Computed values

With DFT-r2SCAN, we obtain for B6P5As (space group Cm) an average nearest-neighbor distance at the 4-coordinate B site of 1.981 Å.
Calculations on In4BAlAs5P (space group Cm) with DFT-PBE yield an average nearest-neighbor distance at the 4-coordinate B site of 2.247 Å.
Calculations on B4PAsSb2 (space group Cm) with DFT-PBEsol yield an average nearest-neighbor distance at the 4-coordinate B site of 2.144 Å.
Calculations on B3AlP4 (space group Cm) with DFT-r2SCAN yield an average nearest-neighbor distance at the 4-coordinate B site of 2.019 Å.